Simulation summary

| crystal | space group | system | method | remark | result |
|---|---|---|---|---|---|
| theta-Al2O3 | C2/m | Hf on Al's site next to Si on Al's site, charge -1, spin 1/2, on the Al site with 4 O at a mean 1.77 Å and the Al site with 6 O at a mean 1.93 Å, about Cs symmetry, nucleus: Hf with 6 O at 2.03 to 2.35 Å, part of the defect and with the most spin | HSE | hardly checked against measurements for such a metal; the orbital term is left out, and may be large; the isotropic part lacks core polarization | ¹⁷⁷Hf A-tensor eigenvalue of smallest magnitude 42.3 MHz; intermediate-magnitude principal value of the ¹⁷⁷Hf hyperfine tensor 44.3 MHz; ¹⁷⁷Hf principal hyperfine coupling constant (largest in magnitude) 78.4 MHz |
| gas-phase protolysis Ti(CH3)2Cp2 + CH3OH → Ti(CH3O)(CH3)2Cp + CpH | - | - | ωB97M-V//ωB97X-D3(BJ) | this method missed its lab check on transition metals' reaction enthalpies | Δ_rH(298 K) -5.6 kJ/mol; Gibbs free energy change for the reaction at 100 °C and 1 bar -21.5 kJ/mol; Gibbs free energy change for the reaction at 200 °C and 1 bar -25.1 kJ/mol; Gibbs free energy change for the reaction at 300 °C and 1 bar -28.6 kJ/mol; Gibbs free energy change for the reaction at 400 °C and 1 bar -32.0 kJ/mol |
| monoclinic HfO2 | P21/c | Al on Hf's site next to In on Hf's site, charge -1, spin 1/2, about C1 symmetry, nucleus: Hf with 7 O at 2.07 to 2.21 Å, 3.13 Å from the atom with the most spin | HSE | this charge is never the stable one; the isotropic part lacks core polarization | isotropic component of the ¹⁷⁷Hf hyperfine tensor -7.64 MHz; ¹⁷⁷Hf anisotropic hyperfine parameter b (A∥ = a + 2b) -0.32 MHz |
| ZrSi₂ | Cmcm, No. 63 | unsupported (001) film with a thickness of 1.83 nm, made, 10-layer slab | r²SCAN | - | relaxed interlayer distance between layers 1 and 2 from the top 1.766 Å; relaxed interlayer distance between layers 2 and 3 from the top 1.873 Å; relaxed interlayer distance between layers 3 and 4 from the top 1.830 Å |
| Ir(111) with one fcc-bound O atom per four top-layer Ir atoms (2×2 periodicity) | - | Cl atom (bonded to P; one of 3 alike) of intact adsorbed PCl3, surface coverage 0.98 nm⁻² | r²SCAN on r²SCAN+rVV10 geometries | at best metastable, as a reacted form is lower | atoms-in-molecules (AIM) charge on Cl in the ground state -0.53 e; Bader charge on core-ionised Cl, counting the hole's positive charge 0.04 e; Bader electron gain ΔN of the adsorbate in response to core ionization (overestimates the transferred charge) 0.65 |
| hafnon (HfSiO₄) | - | Ti(Hf)–V(O) center, q = -2, S = 1, approx. Cs point group | DD-PBE0 on HSE06 geometries | - | total hafnium spin population 0.07 electrons; total oxygen spin population 0.21 electrons; total silicon spin population 0.06 electrons; total titanium spin population 1.66 electrons |
| clean 2×1-reconstructed Si₀.₂₅Ge₀.₇₅(001) surface | - | band of the Si-Si stretch of SiH bonded to two Cl and Si (mixed with the symmetric Si-Cl stretch of Cl bonded to Si; motion of the slab's own bonds; one mode per cell) at the reacting site after the step SiH2Cl2(g) → SiHCl2* + H* (at the two atoms of one dimer (bare Si and bare Si)), 2.5 nm² per periodic cell | rev-vdW-DF2 | not checked against measurements; the product may have lower forms | IR intensity per cell with the field normal to the surface 6.4 km/mol |
| the reaction Ru(CH3)Cp(CO)2* → Ru(CH2)Cp(CO)2* + H* on Ru(0001) precovered with 10.1 O per nm² | - | 1.59 nm² cell | rev-vdW-DF2 | this method missed its lab check on clean surfaces' barriers; the clean surface was searched harder than the layer; it binds differently on the clean surface | transition-state energy relative to that on the clean surface, both referenced to the gas phase 2.79 eV |
| the gas-phase dissociative electron attachment e⁻ + WOCl4(NCMe) → WOCl3(NCMe)⁻ (rearranged) + Cl | - | NCMe: acetonitrile | PBE0-D3(BJ)//ωB97X-D3(BJ) | not checked against measurements | thermodynamic energy threshold E_thr at 0 K -0.09 eV |
| a shorted capacitor of polar (Pca21) Hf0.5Zr0.5O2 (001) between Ti-ended TiC(111) electrodes | - | 8 cation planes thick, ordered alloy, rock-salt TiC strained to fit the film, abrupt single-domain model, polarization counted from cubic fluorite | PBEsol on r²SCAN+rVV10 geometries | the same calculation in HSE06 missed its lab check; the film became distorted at an interface | electron injection barrier at the electrode from which the polarization points away 0.71 eV; electron barrier Φ_e at the interface with positive bound polarization charge 0.29 eV |
| aqueous-phase Si–O bond cleavage of Si(NH₂)₃–OSiH₃ (silicon oxynitride cluster) by F⁻ in the presence of NH₄⁺ | - | reactants plus 3 explicit H2O, preformed etchant complex conc. 1 M, associative mechanism | PBE0-D3(BJ)/SMD//B3LYP-D4 | this method missed its lab check; probably overstates the barrier, as another protonated group would leave first | free energy of activation ΔG_act (25 °C, max. rise from reactants or any prior minimum, even off-path) 69.0 kJ/mol; log10 of the Eyring rate constant per bond (s⁻¹) at 25 °C and 1 M preassociated etchant 0.7 |
| Si₂Cl₆ adsorbed on Si-terminated PtSi(011) (b < a < c) precovered with 17.7 Pt nm⁻² | - | slab cell with a surface area of 1.58 nm² | r²SCAN+rVV10//rev-vdW-DF2 | the same calculation in rev-vdW-DF2 missed its lab check on clean surfaces | binding energy to the surface (negative if bound) -1.03 eV |
| diamond cubic Si | - | Bi(Si)–S(Si) center, total magnetic moment 0 μB for q = +1 and 1 μB for q = 0 | HISS + one-dimensional multiphonon theory with HSE06 coupling | it has rearranged away from the named sites; from an extrapolated curve; other routes probably dominate; such values missed their lab check badly, and real capture can be far faster | direct non-radiative multiphonon capture cross-section for electrons at 300 K, defect initially in charge state +1 2.2e-14 cm² |
| amorphous oxide with a metal composition of In:Ga:Zn = 3:1:1 | - | O atom (neighbours Ga at 1.85 Å (which has 5 O), In at 2.09 Å (5 O), In at 2.21 Å (6 O)), no defects, quench #7, broadening = 1 eV, energy calibrated to expt. ZnO peak | r²SCAN with half a core hole | not checked against measurements; a learned potential made the glass | O K-edge absorption cross section at the 1st of 3 peaks 0.81 Mb; O K-edge absorption cross section at the 2nd of 3 peaks 1.00 Mb; oxygen K-edge X-ray absorption cross section at peak 3 of 3 0.49 Mb |
| a-InGaZnO₄ surface at a coverage of 6.9 OH/nm² | - | loss peak (mostly the O-H stretch of OH bonded to Ga) in the infrared difference spectrum (after less before, reacting groups only, field normal to the surface, 20 cm-1 line width) of the step O-AlCl2* + H2O → O-AlCl(OH)* + HCl (earlier: AlCl3 monomer binds at O-H and loses Cl as HCl), 1.2 nm² per periodic cell | r²SCAN+rVV10 | not checked against measurements; one small patch, and a learned potential made the glass; noisy force constants; the product may have lower forms | IR band strength lost per cell, taken as that of one line with the same peak amplitude 3.7 km/mol |
| 4-atom magnesium nucleus on clean WC(0001) (W-terminated) | - | lowest in energy among the flat-lying isomers | r²SCAN+rVV10 | - | smallest Mg-Mg separation within the cluster 2.89 Å; closest contact with a surface W atom 2.82 Å; overall charge state of the cluster from Bader charge analysis 4.00 e; Σm_Hirshfeld over the cluster atoms (spin only) 0.0 Bohr magnetons; adhesion energy relative to the free cluster frozen in its supported geometry (positive = bound) 7.87 eV |
| amorphous oxide of Ga and Zn in the atomic ratio 1:2 | - | O atom (neighbours Zn at 1.95 Å (which has 4 O), Zn at 1.98 Å (4 O), Zn at 2.01 Å (4 O), Zn at 2.02 Å (3 O); 3.26 Å from the defect) at an O vacancy (charge 0; the missing O was bonded to 4 Zn; nearest metals Zn at 1.5 Å, Zn at 1.6 Å, Zn at 1.9 Å, Zn at 2.2 Å and Zn at 3.1 Å) | LAK ΔSCF on r²SCAN geometries | not checked against measurements; a learned potential made the glass | O 1s core-level binding energy shift relative to the O average in the defect-free film -0.30 eV |
| amorphous oxide of Ga and Zn in the atomic ratio 5:1 | - | O atom (bonded to 3 Ga; to 2 Ga without the defect; 3.96 Å from the defect) at interstitial H (charge -1; as a hydroxyl; nearest metals Ga at 2.2 Å, Zn at 2.5 Å, Ga at 2.5 Å, Ga at 2.7 Å and Ga at 3.1 Å) | HSE06 on r²SCAN geometries | such values missed their lab check; a learned potential made the glass; metals trap two of the electrons; includes a lasting rearrangement of the glass | nuclear quadrupole coupling constant C_Q of ¹⁷O 5.43 MHz |
| holmium-doped Hf₀.₅Zr₀.₅O₂ in the polar Pca2_1 phase, Ho on 12.5% of cation sites with compensating V_O on 3.12% of O sites | - | stress-free, single Hf₁₄Zr₁₄Ho₄O₆₂ special quasirandom structure, collective polarization reversal through the nonpolar tetragonal intermediate | HSE06 on r²SCAN+rVV10 geometries | not checked against measurements; the reversed state isn't stable | barrier to reach the tetragonal phase 21.6 meV per formula unit |
| adsorbed Ni atom on suspended monolayer SnSe with the puckered, black-phosphorus-like structure | - | - | r²SCAN+rVV10 | the same atoms are lower as another defect; an unsure charge correction; such values missed their lab check | E(+2/+1) - E_VBM 0.01 eV; E_CBM - E(+2/+1) 1.38 eV; defect level ε(+2/+1) with respect to the vacuum level -4.65 eV |
| amorphous In-Ga oxide (In:Ga = 1:2) | - | O atom (bonded to 1 In and 2 Ga; 2.89 Å from the defect) at interstitial H (charge -1; as a hydroxyl; nearest metals Ga at 2.5 Å, In at 2.6 Å, Ga at 2.8 Å, In at 2.9 Å and Ga at 2.9 Å) | HSE06 on r²SCAN geometries | such values missed their lab check; a learned potential made the glass; metals trap two of the electrons, and in HSE06 such forms are almost never as stable as charge +1; includes a lasting rearrangement of the glass | nuclear quadrupole coupling constant C_Q of ¹⁷O 5.49 MHz |
| BAs | F4̄3m, No. 216 | substitutional O on the As site at the As-core 30° Shockley partial, Burgers vector 1/6⟨112⟩, line along ⟨110⟩, glide plane (111), core structure: glide set, with its core atoms paired along the line, one defect per 13.5 Å of line | r²SCAN | this method missed its lab check in Si; includes the potential of a charged line, which depends on the cell | binding energy to the dislocation in charge state -1 (positive = attractive) 2.62 eV |
| bare RuAl(110) surface | - | C atom (bonded to H and 2 C, and to Ru of the surface; one of 4 alike) of intact adsorbed (benzene)(1,3-cyclohexadiene)ruthenium, surface coverage 1.00 nm⁻² | r²SCAN+rVV10 | partly dissociated, with a bond stretched by over 18%; at best metastable, as a reacted form is lower | bond distance R(C–H) 1.09 Å; smallest bonded C–C distance 1.42 Å; longest C–C bond length 1.49 Å; C(adsorbate)-Ru(surface) bond distance 2.27 Å; height above the topmost non-hydrogen atom of the adsorbate-free surface 2.3 Å |
| the reaction Si3H8* → SiH3SiHSiH3* + H* on Si-terminated tetragonal MoSi2(112) precovered with 2.4 (CH3)3CN per nm² | - | 1.65 nm² cell | r²SCAN+rVV10//rev-vdW-DF2 | the same calculation in rev-vdW-DF2 missed its lab check on clean surfaces' barriers; the layer rearranges into a higher form than its reference, and a lower one may exist; the barrier may be too low, as DFT didn't follow the whole path | reverse E_a relative to isolated adsorbed products 1.88 eV |